Computed values

compound & space group & functional & formation energy [eV/atom] \\
\hline
SnCdLi$_{2}$ & Fm$\bar{3}$m & r2SCAN & -0.32 \\
MoScMgO$_{4}$ & Imma & r²SCAN+U & -2.96 \\
KNaCa2Cl6 & R3 & r²SCAN+rVV10 & -2.56 \\
GaZnTa$_{4}$C$_{2}$ & P$\bar{6}$m2 & r2SCAN & -0.51 \\
K2Yb2BiSb & P4mm & r²SCAN+rVV10 & -0.85 \\
NaRuC$_{2}$O$_{6}$ & R$\bar{3}$ & r2SCAN & -1.45 \\
AlRu$_{3}$Zr$_{2}$ & P4/mmm & r2SCAN & -0.72 \\
CsN$_{2}$H$_{6}$Se & Cmcm & r²SCAN+rVV10 & -0.51 \\
Zn$_{3}$PdY$_{3}$Si$_{2}$ & P$\bar{6}$2m & r2SCAN & -0.75 \\
Zn$_{2}$Rh$_{4}$FeTi & P4/mmm & r2SCAN & -0.63 \\
ScTaIr2Sb2 & Pmn21 & r2SCAN & -0.90 \\
SnPd$_{5}$Ti$_{6}$ & Immm & r2SCAN & -0.51 \\
C$_{10}$H$_{6}$N$_{4}$O$_{5}$Zn & P$\bar{1}$ & r²SCAN+rVV10 & -0.42 \\
YMgBi2 & P4/nmm & r²SCAN+rVV10 & -0.59 \\
NiPt2Te4 & C2/m & r2SCAN & -0.26 \\
BiDySr$_{2}$O$_{6}$ & R$\bar{3}$ & r2SCAN & -2.66 \\
Al$_{3}$AuMg & I4mm & r2SCAN & -0.25 \\
AgZnScF6 & P-31c & r2SCAN & -2.97 \\
trigonal As2 Cl9 K1 Rb2 & P321, trigonal & r²SCAN+rVV10 & -1.54 \\
Pd$_{3}$IrLa$_{2}$Sb$_{4}$ & P$\bar{4}$m2 & r2SCAN & -0.87 \\
Tl4GeSiSe6 & P1 & r²SCAN+rVV10 & -0.49 \\
ThGaLiCl$_{6}$ & P$\bar{3}$1c & r²SCAN+rVV10 & -2.03 \\
KHgBC$_{4}$N$_{4}$ & P2$_{1}$/c & r2SCAN & 0.04 \\
UCrYO$_{6}$ & P$\bar{3}$1c & r²SCAN+U & -3.19 \\
PtAgF$_{6}$ & C2/m & r2SCAN & -1.45 \\
K5InI6 & C2/m & r²SCAN+rVV10 & -1.49 \\
NiCa$_{2}$SbO$_{6}$ & P$\bar{1}$ & r²SCAN+U & -2.23 \\
Sn$_{2}$AlGaSr$_{3}$ & Imm2 & r2SCAN & -0.67 \\
ZnRu$_{2}$La$_{4}$ & R$\bar{3}$m & r2SCAN & -0.27 \\
Ti4SbPN2 & P-6m2 & r2SCAN & -1.34 \\
PbMn$_{3}$P$_{3}$O$_{12}$ & Imma & r²SCAN+U & -2.36 \\
Ru$_{2}$CuCsO$_{8}$ & R$\bar{3}$ & r2SCAN & -1.00 \\